Relaxed structures from a DFT study of Cd on Al's site at the Al core of the 30° Shockley partial in AlP (F-43m)

They can include metastable forms and reference structures, such as a clean host or a free molecule. Learned potentials proposed many of the starting structures, and made any amorphous part.

The defect in the dipole's cell (Al287CdP288, net moment 1 μB), relaxed in r2SCAN:
576
Lattice="20.7067 -18.9869 0.9243 19.6401 18.9869 -0.847 0 0 15.4947" pbc="T T T"
P 12.067 9.076 -0.363
Al 27.745 9.886 -0.303
P 16.602 5.921 -0.199
P 23.325 5.916 -0.163
Al 18.841 6.704 -0.165
Al 25.551 6.711 -0.219
P 18.819 9.075 -0.183
P 25.523 9.076 -0.226
Al 14.32 9.857 -0.249
Al 21.056 9.864 -0.177
P 14.345 12.234 -0.229
Al 16.595 13.024 -0.156
Al 23.296 13.03 -0.174
P 21.162 2.755 -0.082
Al 23.387 3.547 -0.104
Al 16.661 3.551 -0.131
P 21.062 12.235 -0.147
P 16.658 15.399 -0.075
P 23.329 15.4 -0.103
Al 18.913 16.204 -0.05
Al 14.649 0.392 0.037
Al 21.283 0.387 0.04
P 12.476 -0.423 0.092
Al 25.948 -2.773 0.232
Al 12.52 -2.791 0.261
P 28.298 -6.712 0.375
Al 10.356 -6.028 0.448
P 30.573 -3.473 0.38
Al 30.542 -5.876 0.464
P 10.359 -3.707 0.456
P 8.104 -6.75 0.574
Al 5.915 -2.767 0.689
Al 32.88 -2.793 0.749
P 5.99 -0.393 0.841
Al 3.821 0.415 0.914
P 39.809 -0.407 1.019
P 33.274 -0.485 1.05
Al 37.597 0.394 1.07
P 4.09 2.78 1.154
Al 6.37 3.539 1.226
P 6.421 5.918 1.324
Cd 31.123 0.599 1.434
Al 33.355 3.67 1.379
P 33.382 6.019 1.437
Al 8.684 6.672 1.495
P 11.023 2.709 1.605
P 31.129 3.054 1.587
P 13.215 5.911 1.647
Al 28.886 6.77 1.604
P 28.872 9.125 1.62
Al 10.941 9.884 1.553
Al 13.258 3.534 1.719
P 26.675 5.935 1.715
Al 15.461 6.698 1.725
P 15.45 9.073 1.7
Al 24.403 9.861 1.718
P 24.397 12.226 1.748
P 17.797 2.759 1.826
P 24.509 2.755 1.84
Al 20.029 3.546 1.841
Al 26.717 3.568 1.762
P 19.967 5.915 1.779
Al 22.199 6.703 1.77
P 22.172 9.071 1.757
Al 17.695 9.86 1.751
P 17.712 12.234 1.78
Al 19.954 13.028 1.799
P 9.198 -0.577 1.918
P 20.008 15.4 1.877
Al 22.249 16.208 1.857
P 28.982 -0.455 1.993
P 15.718 -0.398 2.017
P 22.429 -0.408 1.983
Al 11.294 0.364 1.983
Al 17.936 0.393 1.979
Al 24.648 0.388 1.963
P 18.097 -16.217 2.108
Al 20.334 -15.418 2.077
P 20.33 -3.558 2.104
Al 15.84 -2.766 2.126
Al 22.563 -2.775 2.113
P 20.395 -13.045 2.158
Al 22.638 -12.258 2.17
Al 15.966 -12.209 2.209
P 22.655 -9.885 2.199
P 15.954 -9.849 2.239
Al 18.185 -9.073 2.198
Al 24.9 -9.107 2.244
P 18.157 -6.707 2.182
P 24.887 -6.734 2.219
Al 20.39 -5.926 2.17
P 13.624 -3.562 2.212
P 27.088 -3.586 2.204
Al 27.13 -5.953 2.288
Al 13.672 -5.929 2.259
Al 29.326 -2.769 2.251
P 29.409 -9.92 2.382
Al 11.47 -9.095 2.368
P 11.454 -6.739 2.399
P 31.665 -6.709 2.43
Al 9.215 -2.852 2.357
Al 6.983 -5.969 2.522
Al 33.928 -5.964 2.629
P 6.994 -3.616 2.586
P 33.981 -3.59 2.711
Al 7.252 0.384 2.743
Al 36.249 -2.79 2.792
P 2.756 -0.403 2.859
Al 0.549 0.402 2.91
P 36.463 -0.416 2.997
Al 34.271 0.416 3.007
P 7.524 2.732 3.166
P 34.406 2.783 3.285
Al 32.247 6.756 3.394
Al 9.813 3.449 3.474
Al 29.986 3.691 3.52
P 9.817 5.85 3.463
P 29.997 6.033 3.545
P 12.066 9.072 3.513
Al 12.061 6.681 3.562
P 25.526 9.084 3.647
Al 14.318 9.855 3.628
Al 27.75 9.893 3.567
P 14.409 2.749 3.693
P 27.825 2.784 3.711
Al 16.653 3.539 3.745
P 16.596 5.911 3.676
P 23.325 5.919 3.707
Al 18.837 6.699 3.709
Al 25.549 6.719 3.653
P 18.818 9.071 3.69
Al 21.056 9.862 3.697
P 14.342 12.235 3.651
P 21.067 12.234 3.726
Al 16.592 13.021 3.718
Al 23.302 13.03 3.699
P 21.162 2.755 3.787
Al 23.382 3.551 3.766
P 16.647 15.396 3.801
P 23.35 15.404 3.773
Al 18.899 16.2 3.824
P 19.085 -0.405 3.91
P 25.734 -0.414 3.945
Al 14.55 0.386 3.932
Al 21.298 0.388 3.902
Al 27.923 0.419 3.873
P 21.434 -16.211 4.01
Al 23.685 -15.417 4.021
Al 19.2 -2.772 4.031
P 12.311 -0.409 4.03
Al 16.998 -15.411 4.057
P 17.048 -13.037 4.134
P 23.753 -13.044 4.11
Al 19.284 -12.248 4.102
P 19.294 -9.876 4.132
Al 21.532 -9.091 4.132
P 21.513 -6.72 4.115
Al 17.032 -5.929 4.121
Al 23.754 -5.941 4.142
P 16.978 -3.563 4.057
P 23.699 -3.569 4.072
Al 12.492 -2.772 4.145
Al 25.937 -2.782 4.107
Al 26.006 -12.266 4.175
P 26.033 -9.887 4.195
Al 14.829 -9.084 4.187
P 14.807 -6.721 4.178
P 12.603 -9.88 4.274
Al 28.285 -9.106 4.297
P 28.291 -6.716 4.25
Al 10.318 -5.929 4.334
Al 30.537 -5.897 4.34
P 30.548 -3.494 4.252
P 8.098 -6.736 4.446
P 10.274 -3.547 4.357
Al 5.95 -2.789 4.559
Al 32.829 -2.788 4.627
P 6.154 -0.413 4.702
Al 3.925 0.399 4.786
P 33.074 -0.399 4.93
P 39.753 -0.409 4.896
Al 37.548 0.402 4.953
P 4.109 2.77 5.027
Al 6.377 3.545 5.09
P 6.425 5.921 5.194
Al 33.363 3.63 5.256
P 33.357 5.981 5.318
Al 31.085 0.645 5.416
Al 8.686 6.677 5.365
Al 10.943 9.885 5.427
P 10.982 2.676 5.498
P 31.113 2.934 5.458
P 13.203 5.892 5.524
Al 28.871 6.783 5.487
P 28.868 9.131 5.493
Al 13.242 3.51 5.599
Al 26.698 3.576 5.641
P 26.664 5.941 5.588
Al 15.454 6.687 5.599
Al 22.201 6.701 5.645
P 15.447 9.064 5.572
P 22.172 9.069 5.631
Al 17.692 9.854 5.624
Al 24.403 9.857 5.594
P 24.395 12.221 5.625
P 17.806 2.757 5.697
P 24.493 2.758 5.713
Al 20.036 3.545 5.715
P 19.97 5.913 5.652
P 17.711 12.229 5.651
Al 19.953 13.024 5.669
P 20.004 15.397 5.743
Al 22.242 16.208 5.722
P 15.756 -0.408 5.838
P 29.09 -0.401 5.848
Al 17.963 0.392 5.828
Al 24.599 0.39 5.85
P 22.395 -0.414 5.863
P 18.082 -16.212 5.986
Al 20.323 -15.413 5.954
P 20.39 -13.041 6.033
Al 22.633 -12.25 6.045
Al 20.384 -5.933 6.046
P 20.324 -3.564 5.982
Al 15.856 -2.775 5.986
Al 22.554 -2.78 5.99
Al 11.234 0.357 6.03
Al 15.949 -12.231 6.085
P 15.944 -9.867 6.118
P 22.656 -9.877 6.073
Al 18.177 -9.084 6.074
Al 24.902 -9.097 6.121
P 18.151 -6.716 6.061
P 24.895 -6.72 6.095
Al 13.684 -5.949 6.119
P 13.644 -3.584 6.053
P 27.105 -3.553 6.082
Al 29.356 -2.77 6.144
Al 11.474 -9.116 6.216
P 11.467 -6.765 6.216
Al 27.141 -5.934 6.165
P 29.41 -9.918 6.255
P 31.665 -6.707 6.307
Al 6.982 -5.986 6.405
Al 9.204 -2.898 6.396
Al 33.922 -5.939 6.498
P 6.978 -3.629 6.486
P 33.96 -3.551 6.583
Al 36.238 -2.785 6.664
P 2.748 -0.4 6.686
Al 0.542 0.404 6.749
Al 7.11 0.411 6.732
P 36.389 -0.407 6.862
Al 34.183 0.426 6.966
P 7.503 2.75 7.047
P 9.204 -0.589 7.076
P 34.388 2.788 7.183
P 9.812 5.863 7.337
Al 32.238 6.757 7.279
Al 9.804 3.469 7.363
Al 29.974 3.666 7.429
P 29.995 6.014 7.399
Al 12.061 6.685 7.436
P 12.067 9.075 7.386
Al 27.743 9.879 7.446
P 16.603 5.917 7.548
Al 25.546 6.71 7.537
P 25.52 9.075 7.524
Al 14.318 9.861 7.495
P 14.343 12.242 7.511
P 14.433 2.753 7.562
P 27.806 2.785 7.576
Al 16.668 3.549 7.615
P 23.321 5.915 7.586
Al 18.842 6.701 7.582
P 18.818 9.071 7.564
Al 21.056 9.859 7.571
P 21.059 12.229 7.6
Al 16.595 13.024 7.587
Al 23.291 13.02 7.573
P 23.312 15.389 7.645
Al 27.921 0.427 7.745
P 21.162 2.753 7.667
Al 23.384 3.548 7.651
P 16.653 15.4 7.663
Al 18.906 16.204 7.691
P 12.534 -0.45 7.844
P 19.065 -0.404 7.795
P 25.731 -0.409 7.786
Al 14.696 0.396 7.776
Al 21.284 0.385 7.79
P 21.434 -16.21 7.877
Al 16.985 -15.411 7.939
Al 23.686 -15.414 7.889
P 16.97 -3.562 7.935
P 23.699 -3.567 7.945
Al 19.194 -2.771 7.908
P 17.04 -13.04 8.011
P 23.752 -13.042 7.978
Al 26.007 -12.269 8.049
Al 19.277 -12.249 7.978
P 19.292 -9.878 8.007
Al 21.53 -9.092 8.008
P 21.514 -6.72 7.99
Al 17.027 -5.93 7.997
Al 23.754 -5.938 8.018
Al 12.56 -2.823 8.007
Al 25.936 -2.773 7.988
P 26.034 -9.888 8.069
Al 14.821 -9.086 8.064
P 14.799 -6.721 8.056
P 28.292 -6.713 8.125
P 30.558 -3.49 8.136
P 12.589 -9.871 8.15
Al 28.285 -9.104 8.17
Al 10.365 -6.079 8.191
Al 30.539 -5.891 8.216
P 10.4 -3.756 8.195
P 8.104 -6.757 8.32
Al 5.891 -2.792 8.434
Al 32.83 -2.728 8.524
P 5.935 -0.412 8.585
Al 3.78 0.427 8.668
P 39.773 -0.405 8.751
Al 37.558 0.398 8.799
P 32.974 -0.357 8.858
P 4.089 2.784 8.904
Al 6.371 3.543 8.98
P 6.422 5.92 9.075
Al 33.311 3.624 9.153
P 33.353 5.98 9.195
Al 8.683 6.679 9.245
P 11.034 2.711 9.346
P 31.082 2.923 9.324
Al 10.943 9.888 9.302
P 9.259 -0.597 9.361
P 13.218 5.914 9.394
Al 28.88 6.77 9.358
P 15.451 9.074 9.441
P 28.871 9.123 9.365
Al 13.273 3.539 9.466
Al 26.723 3.562 9.541
P 19.969 5.916 9.528
P 26.672 5.93 9.466
Al 15.465 6.7 9.47
Al 22.201 6.704 9.522
P 22.173 9.073 9.506
Al 17.696 9.861 9.497
Al 24.405 9.863 9.47
P 17.711 12.234 9.524
P 24.401 12.229 9.496
Al 19.953 13.026 9.544
P 17.804 2.759 9.574
P 24.509 2.756 9.594
Al 20.035 3.547 9.593
P 20.002 15.399 9.618
Al 22.24 16.206 9.605
P 22.42 -0.41 9.737
P 28.999 -0.424 9.654
Al 11.37 0.377 9.701
Al 17.955 0.394 9.727
Al 24.635 0.389 9.726
Al 20.322 -15.414 9.824
P 15.744 -0.402 9.758
P 18.083 -16.216 9.854
P 20.389 -13.042 9.905
Al 22.632 -12.255 9.919
P 22.654 -9.881 9.947
Al 18.176 -9.083 9.948
P 18.153 -6.715 9.933
Al 20.386 -5.931 9.92
P 20.328 -3.562 9.855
Al 15.858 -2.771 9.872
Al 22.559 -2.777 9.866
Al 31.055 0.649 9.927
Al 15.942 -12.232 9.963
P 15.943 -9.867 9.991
Al 24.9 -9.1 9.995
P 24.891 -6.726 9.968
Al 13.682 -5.947 10.005
Al 27.135 -5.939 10.04
P 13.647 -3.58 9.96
P 27.091 -3.566 9.956
Al 29.329 -2.748 10.003
P 29.409 -9.915 10.13
Al 11.475 -9.115 10.116
P 11.467 -6.763 10.142
Al 9.237 -2.903 10.051
P 31.669 -6.704 10.18
Al 6.988 -5.969 10.269
P 7.003 -3.608 10.323
Al 33.929 -5.943 10.364
P 33.983 -3.564 10.438
Al 7.246 0.381 10.402
Al 36.255 -2.784 10.533
P 2.73 -0.405 10.599
Al 0.531 0.406 10.64
P 36.456 -0.413 10.718
Al 34.242 0.374 10.794
P 7.551 2.711 10.899
P 34.391 2.76 11.045
Al 9.836 3.458 11.226
P 9.821 5.856 11.205
Al 32.241 6.756 11.156
Al 30.032 3.687 11.308
P 29.996 6.034 11.282
Al 12.066 6.686 11.31
P 12.068 9.076 11.259
Al 27.749 9.898 11.313
P 14.419 2.756 11.439
P 16.6 5.916 11.423
Al 25.553 6.717 11.408
P 18.82 9.075 11.438
P 25.527 9.084 11.396
Al 14.321 9.858 11.367
Al 21.058 9.866 11.445
P 14.345 12.234 11.381
Al 23.304 13.035 11.447
P 21.167 2.756 11.54
P 27.86 2.76 11.461
Al 16.661 3.545 11.492
Al 23.389 3.55 11.523
P 23.327 5.919 11.458
Al 18.84 6.703 11.457
P 21.068 12.239 11.473
Al 16.594 13.023 11.462
P 16.653 15.397 11.54
P 23.355 15.409 11.514
Al 27.97 0.376 11.634
Al 18.903 16.202 11.568
P 12.342 -0.415 11.728
P 19.087 -0.403 11.668
P 25.751 -0.408 11.684
Al 14.571 0.392 11.658
Al 21.3 0.389 11.661
P 21.431 -16.208 11.751
Al 16.976 -15.417 11.806
Al 23.683 -15.413 11.77
P 16.979 -3.562 11.812
P 23.701 -3.566 11.822
Al 19.201 -2.771 11.783
P 17.041 -13.042 11.883
P 23.753 -13.04 11.856
Al 26.007 -12.263 11.926
Al 19.276 -12.249 11.851
P 19.291 -9.876 11.881
P 26.036 -9.882 11.942
Al 14.829 -9.084 11.94
Al 21.53 -9.09 11.882
P 14.807 -6.721 11.933
P 21.514 -6.718 11.864
Al 17.032 -5.929 11.872
Al 23.755 -5.937 11.893
Al 12.502 -2.781 11.878
Al 25.939 -2.772 11.865
P 12.604 -9.879 12.029
Al 28.288 -9.097 12.045
P 28.3 -6.705 11.997
P 30.575 -3.464 11.993
Al 10.322 -5.934 12.061
Al 30.545 -5.871 12.085
P 10.284 -3.554 12.058
P 8.099 -6.731 12.192
Al 5.957 -2.778 12.305
Al 32.874 -2.759 12.382
P 6.17 -0.404 12.393
Al 3.933 0.397 12.504
Al 31.135 0.651 12.537
P 39.774 -0.41 12.632
Al 37.576 0.403 12.671
P 33.21 -0.429 12.764
P 4.115 2.767 12.766
Al 6.39 3.526 12.837
P 6.43 5.909 12.934
Al 33.345 3.63 13.014
P 33.366 5.988 13.07
Al 8.688 6.674 13.113
P 11.009 2.705 13.233
P 31.136 2.91 13.222
Al 28.875 6.791 13.224
P 28.867 9.141 13.236
Al 10.941 9.89 13.174
Al 13.254 3.528 13.347
P 13.213 5.906 13.27
P 26.674 5.929 13.335
Al 15.46 6.698 13.345
P 15.449 9.073 13.317
Al 24.405 9.863 13.342
P 17.804 2.761 13.446
Al 26.731 3.556 13.388
P 19.97 5.916 13.401
Al 22.203 6.704 13.393
P 22.174 9.073 13.378
Al 17.694 9.862 13.371
P 17.712 12.236 13.399
P 24.399 12.228 13.372
Al 19.955 13.03 13.417
P 24.513 2.757 13.463
Al 20.035 3.547 13.464
P 20.01 15.404 13.49
Al 22.253 16.212 13.469
P 15.736 -0.401 13.591
P 22.412 -0.409 13.616
P 29.206 -0.348 13.578
Al 17.949 0.394 13.58
Al 24.626 0.388 13.598
P 18.086 -16.21 13.723
Al 20.323 -15.411 13.697
P 20.326 -3.56 13.734
Al 15.844 -2.768 13.734
Al 22.558 -2.776 13.74
Al 11.233 0.369 13.686
P 20.394 -13.039 13.778
Al 15.951 -12.225 13.836
Al 22.635 -12.247 13.792
P 22.66 -9.874 13.82
Al 18.179 -9.079 13.824
P 18.153 -6.711 13.812
P 24.904 -6.715 13.841
Al 20.386 -5.929 13.795
P 13.629 -3.569 13.808
P 27.128 -3.54 13.825
P 15.947 -9.86 13.869
Al 24.907 -9.092 13.868
Al 13.676 -5.934 13.867
Al 27.15 -5.92 13.911
Al 29.374 -2.703 13.871
P 29.411 -9.919 14
Al 11.47 -9.095 13.965
P 11.456 -6.741 13.966
P 31.667 -6.703 14.051
Al 9.217 -2.853 14.091
Al 6.985 -5.968 14.154
Al 33.934 -5.964 14.239
P 6.991 -3.615 14.227
P 33.996 -3.598 14.312
Al 36.258 -2.784 14.411
P 2.772 -0.397 14.423
Al 7.173 0.395 14.442
P 9.257 -0.564 14.467
Al 0.56 0.403 14.493
P 36.513 -0.417 14.603
Al 34.326 0.413 14.674
P 7.512 2.744 14.792
P 34.417 2.787 14.922
Al 32.242 6.778 15.019
Al 9.81 3.457 15.106
P 9.815 5.857 15.082
P 29.999 6.036 15.135
Al 30.013 3.686 15.153
Al 12.06 6.686 15.183
P 14.428 2.756 15.312
P 27.845 2.778 15.332
P 19.059 -0.399 15.544
P 25.776 -0.406 15.532
Al 27.99 0.408 15.48
P 21.439 -16.21 15.619
Al 23.692 -15.419 15.632
Al 16.999 -15.408 15.683
P 23.757 -13.045 15.722
Al 19.287 -12.245 15.724
P 21.519 -6.717 15.736
Al 17.023 -5.92 15.745
P 16.962 -3.552 15.684
P 23.709 -3.563 15.691
Al 19.188 -2.767 15.656
P 17.055 -13.034 15.756
Al 26.013 -12.274 15.791
P 19.299 -9.873 15.754
P 26.037 -9.891 15.812
Al 14.822 -9.071 15.811
Al 21.536 -9.088 15.754
P 14.793 -6.706 15.806
Al 23.759 -5.935 15.762
P 12.589 -9.848 15.898
Al 28.288 -9.104 15.915
